Calculated properties

| crystal | space group | system | theory | maximum n-type power factor at 600 K (τ = 10 fs) [μW/(cm K²)] | peak thermoelectric power factor (PF) for holes at 600 K with a constant relaxation time of 10 fs [μW/(cm K²)] |
|---|---|---|---|---|---|
| HfS2 | P63mc | temperature: 600, doping: 21 | a relaxation time of 10 fs in r2SCAN with spin-orbit coupling | 85.5 | 32.6 |
| LiBeP | P4/nmm | temperature: 600, doping: 20 | a relaxation time of 10 fs in r2SCAN with spin-orbit coupling | 57.7 | 52.3 |
| stannite-type CdCu2SiTe4 | - | temperature: 600, doping: 20 | a relaxation time of 10 fs in r2SCAN | 14.2 | 40.7 |
| Y2CF2 | R-3m | temperature: 600, doping: 20 | a relaxation time of 10 fs in r2SCAN with spin-orbit coupling | 43.6 | 58.5 |